DFT results

DFT (r2SCAN) predicts that Ti5CN3 [P1] has a density ρ of 5.08 g/cm^3, a decomposition energy (negative if stable) of 15 meV per atom, a cohesive energy per atom of 6.66 eV atom⁻¹ and a DOS at the Fermi level of 0.41 per eV per atom.
DFT (r2SCAN) gives ReSbO₅ [I4̄] a density ρ of 4.93 g/cm^3, a decomposition energy (negative if stable) of 93 meV per atom and a cohesive energy per atom of 5.03 eV atom⁻¹.
DFT (r2SCAN) gives Na14Cd3Sb4O20 [P1] a density ρ of 4.85 g/cm^3, a decomposition energy (negative if stable) of 12 meV per atom and a cohesive energy per atom of 3.80 eV atom⁻¹.
DFT (r2SCAN) gives Pb₂AuRh [P3̄m1] a density ρ of 13.05 g/cm^3, a decomposition energy (negative if stable) of 31 meV per atom, a cohesive energy per atom of 3.73 eV atom⁻¹ and a DOS at the Fermi level of 0.57 per eV per atom.
DFT (r2SCAN) gives CdCaSi₂P₄ [Pc] a density ρ of 3.11 g/cm^3, a decomposition energy (negative if stable) of 77 meV per atom and a cohesive energy per atom of 3.74 eV atom⁻¹.
DFT (r2SCAN) predicts that CoB2 [Pnma] has a density ρ of 5.48 g/cm^3, a decomposition energy (negative if stable) of 260 meV per atom, a cohesive energy per atom of 5.60 eV atom⁻¹ and a DOS at the Fermi level of 0.39 per eV per atom.
DFT (r2SCAN) gives Ni₈Cu₂Te₉ [P4] a density ρ of 6.75 g/cm^3, a decomposition energy (negative if stable) of 167 meV per atom, a cohesive energy per atom of 3.46 eV atom⁻¹ and a DOS at the Fermi level of 0.73 per eV per atom.
DFT (r2SCAN) predicts that Cu₂Pt₁₃Ni₃ [P31m] has a density ρ of 18.28 g/cm^3, a decomposition energy (negative if stable) of 25 meV per atom, a cohesive energy per atom of 5.41 eV atom⁻¹ and a DOS at the Fermi level of 0.78 per eV per atom.
DFT (r2SCAN) gives NiZn2 [Cmcm] a density ρ of 8.58 g/cm^3, a decomposition energy (negative if stable) of 31 meV per atom, a cohesive energy per atom of 2.72 eV atom⁻¹ and a DOS at the Fermi level of 0.33 per eV per atom.
r2SCAN+rVV10 predicts that Li29MgZnO(CN2)15(NH2) [P1] has a density ρ of 1.65 g/cm^3, a decomposition energy (negative if stable) of 29 meV per atom and a cohesive energy per atom of 4.80 eV atom⁻¹.
DFT (r2SCAN) gives NbCsTeO₆ [P312] a density ρ of 4.52 g/cm^3, a decomposition energy (negative if stable) of 102 meV per atom and a cohesive energy per atom of 4.92 eV atom⁻¹.
r2SCAN+rVV10 predicts that PdSiSe₃ [P4/mnc] has a density ρ of 5.13 g/cm^3, a decomposition energy (negative if stable) of 29 meV per atom and a cohesive energy per atom of 3.90 eV atom⁻¹.
DFT (r2SCAN) gives MoTeO6 [Pc] a density ρ of 5.40 g/cm^3, a decomposition energy (negative if stable) of 20 meV per atom and a cohesive energy per atom of 4.60 eV atom⁻¹.
DFT (r2SCAN) gives AlSrLiN₂ [P2₁/c] a density ρ of 3.89 g/cm^3, a decomposition energy (negative if stable) of 40 meV per atom and a cohesive energy per atom of 4.39 eV atom⁻¹.
DFT (r2SCAN) predicts that Ge₃SiO₈ [P4̄2₁m] has a density ρ of 5.81 g/cm^3, a decomposition energy (negative if stable) of 49 meV per atom and a cohesive energy per atom of 5.32 eV atom⁻¹.
revTPSS predicts that Ni₄GeSi [Pmn2₁] has a density ρ of 8.47 g/cm^3 and a DOS at the Fermi level of 0.51 per eV per atom.
r2SCAN+rVV10 predicts that Cs4Na3CaSbTe3 [P21/m] has a density ρ of 4.14 g/cm^3, a decomposition energy (negative if stable) of 29 meV per atom and a cohesive energy per atom of 2.74 eV atom⁻¹.
optB86b-vdW predicts that BeMgCs₂As₂ [Ibam] has a density ρ of 4.53 g/cm^3 and a decomposition energy (negative if stable) of 85 meV per atom.
DFT (r2SCAN) gives InTa₃ [Pm3̄n] a density ρ of 14.69 g/cm^3, a decomposition energy (negative if stable) of 82 meV per atom, a cohesive energy per atom of 6.49 eV atom⁻¹ and a DOS at the Fermi level of 1.60 per eV per atom.
r2SCAN+rVV10 gives CoTa₂F₁₂·2H₂O [P1] a density ρ of 4.27 g/cm^3, a decomposition energy (negative if stable) of 32 meV per atom and a cohesive energy per atom of 4.88 eV atom⁻¹.
DFT (r2SCAN) gives IrZrAs [Pnma] a density ρ of 11.94 g/cm^3, a decomposition energy (negative if stable) of 76 meV per atom, a cohesive energy per atom of 6.20 eV atom⁻¹ and a DOS at the Fermi level of 0.13 per eV per atom.
r2SCAN+rVV10 gives In₃Sc₈Ca₃Se₈S₈ [R3̄m] a density ρ of 4.05 g/cm^3, a decomposition energy (negative if stable) of 44 meV per atom, a cohesive energy per atom of 5.04 eV atom⁻¹ and a DOS at the Fermi level of 0.19 per eV per atom.
DFT (r2SCAN) gives Al2Ge3O9 [P-1] a density ρ of 5.41 g/cm^3, a decomposition energy (negative if stable) of 33 meV per atom and a cohesive energy per atom of 5.50 eV atom⁻¹.
r2SCAN+rVV10 predicts that K24Mg3HgI32 [Pm-3m] has a density ρ of 3.29 g/cm^3, a decomposition energy (negative if stable) of 25 meV per atom and a cohesive energy per atom of 2.78 eV atom⁻¹.